| compound | case | theory | remark | result |
|---|---|---|---|---|
| luzonite-type AlGa$_{3}$As$_{4}$ | $\mathrm{Cl_{i}}$, alloy with an ordered atomic arrangement | r2SCAN meta-GGA | - | distance from the Cl atom to its nearest neighbour, Al (charge +1) 2.20 Å; distance from the Cl atom to its nearest neighbour, Al (charge -1) 2.27 Å |
| amorphous InGaO_x (In/Ga = 1/1) | O atom (bonded to 2 In and 1 Ga; 2.78 Å from the defect) at an O vacancy (charge 0; the missing O was bonded to 3 In and 1 Ga; nearest metals Ga at 1.6 Å, In at 2.1 Å, In at 2.3 Å, In at 2.6 Å and In at 3.2 Å) | r2SCAN meta-GGA | not checked against measurements; a learned potential made the glass; with the core hole its sign may differ | initial-state O 1s binding-energy shift (relative to its element's mean in the defect-free film) -0.22 eV; initial-state O 1s binding-energy shift (relative to the same atom without the defect) 0.12 eV |